First-principles data

| formula | functional | remark | jump rate per path parallel to the step at its foot, 25 °C [s⁻¹] | jump rate per path parallel to the step at its foot, 100 °C [s⁻¹] | jump rate per path parallel to the step at its foot, 250 °C [s⁻¹] | jump rate per path parallel to the step at its foot, 400 °C [s⁻¹] |
|---|---|---|---|---|---|---|
| Zn/Nb(110), single adatom at a close-packed step | transition-state theory on PBEsol | the same calculation in r2SCAN+rVV10 missed its lab check on barriers | 8.2e+07 | 6.4e+08 | 6.6e+09 | 2.4e+10 |
| Sn/Cu(100), single adatom at a close-packed step | transition-state theory on PBEsol with r²SCAN+rVV10's prefactor | the same calculation in r2SCAN+rVV10 missed its lab check on barriers | 3e+08 | 1.7e+09 | 1.3e+10 | 3.9e+10 |